rutile tin dioxide, In_Sn, charge +1, spin 1, about C2v symmetry, nucleus: Sn with 6 O at 2.00 to 2.17 Å, 2.17 Å from the atom with the most spin, mean of 2 alike by HSE06 (remark: the isotropic part lacks core polarization) => isotropic ¹¹⁹Sn hyperfine coupling constant A_iso 59.8 MHz, A_dip(¹¹⁹Sn) (A∥ = A_iso + 2A_dip) 2.29 MHz